{"formula": "rutile TiO2 with 1 Zn for Ti and 1 interstitial Zn in 8 formula units", "case": "lowest arrangement found, stress-free, space group P1, the ideal rutile cell's axes a ≤ b", "xc": "PBEsol on r2SCAN+rVV10 geometries", "remark": "not checked against measurements; functionals give different forms of the rutile cell", "average a-axis dynamical effective charge of titanium [e]": 5.68, "mean Born charge of titanium in the b direction [e]": 5.83, "average Born effective charge of Ti along the c axis [e]": 6.79, "average a-axis dynamical effective charge of zinc [e]": 2.33, "mean Born charge of zinc in the b direction [e]": 2.36, "average Born effective charge of Zn along the c axis [e]": 2.65}
{"formula": "Sc/P co-substituted rutile TiO2 (1 Sc and 1 P per 16 f.u., each replacing one Ti)", "case": "most favourable arrangement found, vanishing stress tensor, Fmm2, reference rutile cell axes with a ≤ b", "xc": "PBEsol on r2SCAN+rVV10 geometries", "remark": "not checked against measurements", "average a-axis dynamical effective charge of titanium [e]": 6.10, "mean Born charge of titanium in the b direction [e]": 6.10, "average Born effective charge of Ti along the c axis [e]": 7.46, "average a-axis dynamical effective charge of phosphorus [e]": 5.67, "mean Born charge of phosphorus in the b direction [e]": 5.67, "average Born effective charge of P along the c axis [e]": 6.15}